Computed values

## CsRbPdH4 (#118)
BLYP results
isotropic shear modulus μ (Hill approximation): 4.69 GPa
modulus of elasticity (Hill average): 12.36 GPa
Γ-point frequency of the computational cell's topmost phonon branch: 1773 1/cm
alloy formation enthalpy from the P42/mnm parent compounds Cs2PdH4 and Rb2PdH4: 5.615 meV atom⁻¹
Poisson's ratio from the Hill-averaged bulk and shear moduli: 0.318
longitudinal wave velocity of the polycrystalline aggregate: 2.375 km s⁻¹

## Ga2ScAl3N4P2 (#8)
PET-OMAD-S (machine-learned potential) results
isotropic shear modulus μ (Hill approximation): 50.24 GPa
modulus of elasticity (Hill average): 132.8 GPa
Γ-point frequency of the computational cell's topmost phonon branch: 695.9 1/cm
Poisson's ratio from the Hill-averaged bulk and shear moduli: 0.322
longitudinal wave velocity of the polycrystalline aggregate: 7.177 km s⁻¹
vt (polycrystal): 3.681 km s⁻¹

## CuFeSb (#129)
PET-OMat-S (machine-learned potential) results
isotropic shear modulus μ (Hill approximation): 43.07 GPa
modulus of elasticity (Hill average): 111.8 GPa
stiffness matrix element C11: 138.2 GPa
stiffness matrix element C12: 87.08 GPa
stiffness matrix element C13: 54.71 GPa
stiffness matrix element C33: 160.7 GPa

## Mn3Fe3Sn2 (Pm)
PET-OMat-S (machine-learned potential) results
isotropic shear modulus μ (Hill approximation): 64.02 GPa
modulus of elasticity (Hill average): 153.2 GPa
Γ-point frequency of the computational cell's topmost phonon branch: 266.8 1/cm
alloy formation enthalpy from the P63/mmc parent compounds Mn3Sn and Fe3Sn: 3.417 meV atom⁻¹
Poisson's ratio from the Hill-averaged bulk and shear moduli: 0.197
longitudinal wave velocity of the polycrystalline aggregate: 4.550 km s⁻¹

## Sr3Sn5 (Cmcm)
SevenNet-0 (machine-learned potential) results
isotropic shear modulus μ (Hill approximation): 7.50 GPa
modulus of elasticity (Hill average): 20.59 GPa
Poisson's ratio from the Hill-averaged bulk and shear moduli: 0.372
longitudinal wave velocity of the polycrystalline aggregate: 2.588 km s⁻¹
vt (polycrystal): 1.167 km s⁻¹
Debye temperature from elastic constants: 123.1 K

## CoNiCu2 (#156)
EAM (force field) results
isotropic shear modulus μ (Hill approximation): 64.06 GPa
modulus of elasticity (Hill average): 167.0 GPa
stiffness matrix element C11: 241.2 GPa
stiffness matrix element C12: 116.8 GPa
stiffness matrix element C13: 73.62 GPa
stiffness matrix element C33: 264.9 GPa

## La2Sc2Ge2N (I4/mmm)
PET-OMat-S (machine-learned potential) results
isotropic shear modulus μ (Hill approximation): 45.64 GPa
modulus of elasticity (Hill average): 113.3 GPa
stiffness matrix element C11: 152.5 GPa
stiffness matrix element C12: 55.07 GPa
stiffness matrix element C13: 33.89 GPa
stiffness matrix element C33: 117.7 GPa

## Cd3Hg2Se3S2 (#8)
Stillinger-Weber (force field) results
isotropic shear modulus μ (Hill approximation): 28.56 GPa
modulus of elasticity (Hill average): 73.47 GPa
Γ-point frequency of the computational cell's topmost phonon branch: 354.7 1/cm
alloy formation enthalpy from the Imm2 parent compounds Cd3Hg2Se5 and Cd3Hg2S5: 2.244 meV atom⁻¹
Poisson's ratio from the Hill-averaged bulk and shear moduli: 0.286
longitudinal wave velocity of the polycrystalline aggregate: 3.837 km s⁻¹

## Mn2CuAs2O8 (#2)
PET-OMat-S (machine-learned potential) results
isotropic shear modulus μ (Hill approximation): 26.53 GPa
modulus of elasticity (Hill average): 68.94 GPa
Poisson's ratio from the Hill-averaged bulk and shear moduli: 0.299
longitudinal wave velocity of the polycrystalline aggregate: 4.648 km s⁻¹
vt (polycrystal): 2.489 km s⁻¹
Debye temperature from elastic constants: 347.9 K

## Sr2AuAl (R3m)
PET-MAD-S 1.6 (machine-learned potential) results
isotropic shear modulus μ (Hill approximation): 15.95 GPa
modulus of elasticity (Hill average): 41.17 GPa
stiffness matrix element C11: 59.18 GPa
stiffness matrix element C12: 25.72 GPa
stiffness matrix element C13: 20.63 GPa
stiffness matrix element C33: 45.71 GPa

## SrB2PtO6 (#148)
PBEsol results
isotropic shear modulus μ (Hill approximation): 46.75 GPa
modulus of elasticity (Hill average): 124.8 GPa
stiffness matrix element C11: 242.7 GPa
stiffness matrix element C12: 101.7 GPa

## RbCdIrCl6 (#149)
PBEsol results
isotropic shear modulus μ (Hill approximation): 7.43 GPa
modulus of elasticity (Hill average): 19.63 GPa
stiffness matrix element C11: 38.51 GPa
stiffness matrix element C12: 20.02 GPa
stiffness matrix element C13: 11.45 GPa

## Sc3In2Al3N8 (#156)
PBEsol results
isotropic shear modulus μ (Hill approximation): 59.43 GPa
modulus of elasticity (Hill average): 158.5 GPa
stiffness matrix element C11: 249.8 GPa
stiffness matrix element C12: 116.5 GPa

## SrAg5Al7 (#44)
PET-MAD-S 1.6 (machine-learned potential) results
isotropic shear modulus μ (Hill approximation): 40.39 GPa
modulus of elasticity (Hill average): 103.9 GPa
Poisson's ratio from the Hill-averaged bulk and shear moduli: 0.287

## wolframite-type GaTaO4 (P2/c)
SevenNet-l3i5+D3(BJ) (machine-learned potential) results
isotropic shear modulus μ (Hill approximation): 76.40 GPa
modulus of elasticity (Hill average): 203.2 GPa
Poisson's ratio from the Hill-averaged bulk and shear moduli: 0.330

## HfZr3VN5 (#107)
MACE-MPA-0 (machine-learned potential) results
remark: not the ground state
isotropic shear modulus μ (Hill approximation): 118.1 GPa
modulus of elasticity (Hill average): 306.1 GPa
stiffness matrix element C11: 412.8 GPa
stiffness matrix element C12: 195.2 GPa
stiffness matrix element C13: 149.0 GPa
stiffness matrix element C33: 439.5 GPa

## Ga2Te5 (#12)
PET-OMAD-S+D3(BJ) (machine-learned potential) results
isotropic shear modulus μ (Hill approximation): 20.93 GPa
modulus of elasticity (Hill average): 52.20 GPa
Poisson's ratio from the Hill-averaged bulk and shear moduli: 0.247

## BaHBr2 (#10)
PBEsol results
isotropic shear modulus μ (Hill approximation): 10.50 GPa
modulus of elasticity (Hill average): 28.04 GPa
Poisson's ratio from the Hill-averaged bulk and shear moduli: 0.335
longitudinal wave velocity of the polycrystalline aggregate: 3.075 km s⁻¹
vt (polycrystal): 1.532 km s⁻¹
Debye temperature from elastic constants: 169.2 K

## In2Al3Ga3Te4S4 (#8)
PET-OMAD-S+D3(BJ) (machine-learned potential) results
isotropic shear modulus μ (Hill approximation): 18.75 GPa
modulus of elasticity (Hill average): 48.22 GPa
Γ-point frequency of the computational cell's topmost phonon branch: 392.5 1/cm
alloy formation enthalpy from the P3m1 parent compounds InGa3Te2S2 and InAl3Te2S2: -11.09 meV atom⁻¹
Poisson's ratio from the Hill-averaged bulk and shear moduli: 0.286

## La2AsTe (#59)
PET-OMAD-S (machine-learned potential) results
isotropic shear modulus μ (Hill approximation): 20.23 GPa
modulus of elasticity (Hill average): 54.81 GPa
Poisson's ratio from the Hill-averaged bulk and shear moduli: 0.355
longitudinal wave velocity of the polycrystalline aggregate: 3.727 km s⁻¹
vt (polycrystal): 1.769 km s⁻¹
Debye temperature from elastic constants: 188.9 K

## CdIn2SiAs4 (I-42m)
PET-OMat-S (machine-learned potential) results
isotropic shear modulus μ (Hill approximation): 27.85 GPa
modulus of elasticity (Hill average): 71.19 GPa
stiffness matrix element C11: 79.44 GPa
stiffness matrix element C12: 39.89 GPa
stiffness matrix element C13: 41.84 GPa
stiffness matrix element C33: 75.21 GPa

## RuRhTe4 (P21/c)
MACE-MPA-0 (machine-learned potential) results
isotropic shear modulus μ (Hill approximation): 62.18 GPa
modulus of elasticity (Hill average): 153.6 GPa
Poisson's ratio from the Hill-averaged bulk and shear moduli: 0.235
longitudinal wave velocity of the polycrystalline aggregate: 4.539 km s⁻¹
vt (polycrystal): 2.670 km s⁻¹
Debye temperature from elastic constants: 311.3 K

## Nb3W4 (R-3m)
PET-MAD-S 1.6 (machine-learned potential) results
isotropic shear modulus μ (Hill approximation): 76.45 GPa
modulus of elasticity (Hill average): 201.0 GPa
stiffness matrix element C11: 285.4 GPa
stiffness matrix element C12: 129.1 GPa
stiffness matrix element C13: 128.8 GPa
stiffness matrix element C33: 282.0 GPa

## Nb6Ta5Ti (#71)
MACE-MPA-0 (machine-learned potential) results
isotropic shear modulus μ (Hill approximation): 17.83 GPa
modulus of elasticity (Hill average): 51.59 GPa
Γ-point frequency of the computational cell's topmost phonon branch: 188.6 1/cm
Poisson's ratio from the Hill-averaged bulk and shear moduli: 0.446
longitudinal wave velocity of the polycrystalline aggregate: 3.998 km s⁻¹
vt (polycrystal): 1.245 km s⁻¹